Computed values

Q: What does r2SCAN meta-GGA give for Ca$_2$LaGa$_6$ [P6/mmm]?
A: The V$_{zz}$(Ca) is 0.43 ×10²¹ V/m², the EFG asymmetry (Ca) is 0.00, the Ca quadrupolar coupling magnitude is 0.429 MHz, the highest NQR transition frequency for Ca is 0.092 MHz, the V$_{zz}$(Ga) is -2.93 ×10²¹ V/m² and the EFG asymmetry (Ga) is 0.93.

Task: estimate the r2SCAN meta-GGA result for U$_6$Ni [I4/mcm].
Answer: V$_{zz}$(Ni) -1.84 ×10²¹ V/m², EFG asymmetry (Ni) 0.00, Ni quadrupolar coupling magnitude 7.21 MHz and highest NQR transition frequency for Ni 3.60 MHz

Task: estimate the r²SCAN+rVV10 result for tetragonal potassium tetraiodopalladate [I4/mmm].
Answer: V$_{zz}$(K) -0.24 ×10²¹ V/m², EFG asymmetry (K) 0.00, K quadrupolar coupling magnitude 0.345 MHz, highest NQR transition frequency for K 0.173 MHz, V$_{zz}$(I) 52.3 ×10²¹ V/m² and EFG asymmetry (I) 0.11

Task: estimate the r²SCAN+rVV10 result for C12H12N2O2S2Zn [Fdd2].
Answer: V$_{zz}$(N) -3.75 ×10²¹ V/m², EFG asymmetry (N) 0.20, N quadrupolar coupling magnitude 1.85 MHz, highest NQR transition frequency for N 1.48 MHz, V$_{zz}$(Zn) -6.46 ×10²¹ V/m² and EFG asymmetry (Zn) 0.76

Task: estimate the r²SCAN+rVV10 result for CsGdMgSe$_3$ [Cmcm].
Answer: V$_{zz}$(Cs) 4.98 ×10²¹ V/m², EFG asymmetry (Cs) 0.03, Cs quadrupolar coupling magnitude 0.413 MHz, highest NQR transition frequency for Cs 0.089 MHz, V$_{zz}$(Gd) 7.90 ×10²¹ V/m² and EFG asymmetry (Gd) 0.48

Task: estimate the r2SCAN meta-GGA result for TaW$_8$ [I4/mmm].
Answer: V$_{zz}$(Ta) -4.42 ×10²¹ V/m², EFG asymmetry (Ta) 0.00, Ta quadrupolar coupling magnitude 339 MHz and highest NQR transition frequency for Ta 72.6 MHz

Task: estimate the r2SCAN meta-GGA result for SrRh$_4$Sb$_{12}$ [Im$\bar{3}$].
Answer: V$_{zz}$(Sr) 0.00 ×10²¹ V/m², V$_{zz}$(Rh) -1.22 ×10²¹ V/m², EFG asymmetry (Rh) 0.00, V$_{zz}$(Sb) -13.3 ×10²¹ V/m², EFG asymmetry (Sb) 0.44 and Sb quadrupolar coupling magnitude 175 MHz

Q: What does r2SCAN meta-GGA give for CsTlZnF$_6$ [Imma]?
A: The V$_{zz}$(Cs) is -1.77 ×10²¹ V/m², the EFG asymmetry (Cs) is 0.24, the Cs quadrupolar coupling magnitude is 0.147 MHz, the highest NQR transition frequency for Cs is 0.031 MHz, the V$_{zz}$(Tl) is -14.7 ×10²¹ V/m² and the EFG asymmetry (Tl) is 0.81.

Q: What does r2SCAN meta-GGA give for In$_2$NpSbO$_8$ [Cmmm]?
A: The V$_{zz}$(In) is 4.16 ×10²¹ V/m², the EFG asymmetry (In) is 0.03, the In quadrupolar coupling magnitude is 77.7 MHz, the highest NQR transition frequency for In is 12.9 MHz, the V$_{zz}$(Sb) is -8.66 ×10²¹ V/m² and the EFG asymmetry (Sb) is 0.67.

Task: estimate the r2SCAN meta-GGA result for Ca$_2$Ni$_3$RuP$_4$ [P$\bar{4}$m2].
Answer: V$_{zz}$(Ca) -0.29 ×10²¹ V/m², EFG asymmetry (Ca) 0.43, Ca quadrupolar coupling magnitude 0.286 MHz, highest NQR transition frequency for Ca 0.060 MHz, V$_{zz}$(Ru) -3.41 ×10²¹ V/m² and EFG asymmetry (Ru) 0.00

Task: estimate the r2SCAN meta-GGA result for Zr$_2$Fe$_3$Al [R$\bar{3}$m].
Answer: V$_{zz}$(Al) -1.16 ×10²¹ V/m², EFG asymmetry (Al) 0.00, Al quadrupolar coupling magnitude 4.12 MHz and highest NQR transition frequency for Al 1.24 MHz

Q: What does r2SCAN meta-GGA give for Mn$_8$Ru [I4/mmm]?
A: The V$_{zz}$(Ru) is -3.40 ×10²¹ V/m², the EFG asymmetry (Ru) is 0.00, the Ru quadrupolar coupling magnitude is 37.8 MHz and the highest NQR transition frequency for Ru is 11.3 MHz.